Simulation summary

r2SCAN+rVV10 predicts that GeNb₂Se₆ (C2/m, no. 12) has a ΔEf of -0.65 eV per atom.

r2SCAN+rVV10 gives C₈H₇BrClNO (P2₁/c, no. 14) a ΔEf of -0.17 eV per atom.

r2SCAN+rVV10 predicts that Th4OsRhTe2 (P2/m) has a ΔEf of -1.06 eV per atom.

r2SCAN+rVV10 gives HgPuBr₆ (C2/m, no. 12) a ΔEf of -1.15 eV per atom.

r2SCAN+rVV10 gives C₂₄H₁₆Cd₂N₁₈ (P1̄, no. 2) a ΔEf of 0.14 eV per atom.

DFT-r2SCAN gives Ni2RuIr (Cm) a ΔEf of 0.05 eV per atom.

r2SCAN+rVV10 predicts that Hg₃ZrSe₂Cl₆ (P3̄m1, no. 164) has a ΔEf of -1.27 eV per atom.

r2SCAN+rVV10 gives K₂Hg₂SbAs (P3m1, no. 156) a ΔEf of -0.43 eV per atom.

DFT-r2SCAN predicts that SrRuRhB2 (I-4m2) has a ΔEf of -0.52 eV per atom.

r2SCAN+U predicts that Tl₂UI₂Br₄ (C2/m, no. 12) has a ΔEf of -1.23 eV per atom.

DFT-r2SCAN gives Na3Tl(TeO3)2 (P-3) a ΔEf of -1.41 eV per atom.

r2SCAN+U predicts that Ac4MgCr3O12 (P-1) has a ΔEf of -3.21 eV per atom.

r2SCAN+rVV10 gives C₁₅H₁₃N₃O₅SZn (P1̄, no. 2) a ΔEf of -0.33 eV per atom.

DFT-r2SCAN predicts that ordered Cd₀.₅Zn₀.₅O (Pc, no. 7) has a ΔEf of -1.34 eV per atom.

r2SCAN+rVV10 gives Cs₂PtBrCl₅ (I4mm, no. 107) a ΔEf of -1.53 eV per atom.

r2SCAN+rVV10 predicts that Ba₂(C₂HO₄)₂(C₂O₄)·2H₂O (P2₁/c, no. 14) has a ΔEf of -1.55 eV per atom.

DFT-r2SCAN predicts that Y₂₀Sn₁₂C (P2/m, no. 10) has a ΔEf of -0.87 eV per atom.

DFT-r2SCAN gives Mg₄Au₃Ga (P4/mmm, no. 123) a ΔEf of -0.49 eV per atom.

DFT-r2SCAN predicts that SrCa₃Mg₄Si₈O₂₄ (P2, no. 3) has a ΔEf of -3.19 eV per atom.

DFT-r2SCAN predicts that LaScS₂ (R3m, no. 160) has a ΔEf of -2.19 eV per atom.

DFT-r2SCAN predicts that BaRu₄B₄ (P4₂/n, no. 86) has a ΔEf of -0.29 eV per atom.

DFT-r2SCAN predicts that Ti2Rh3In2 (R-3m) has a ΔEf of -0.73 eV per atom.

r2SCAN+rVV10 gives C₁₂H₁₈O₅ (P1̄, no. 2) a ΔEf of -0.28 eV per atom.

DFT-r2SCAN predicts that Ti₂PtCu (P4/mmm, no. 123) has a ΔEf of -0.55 eV per atom.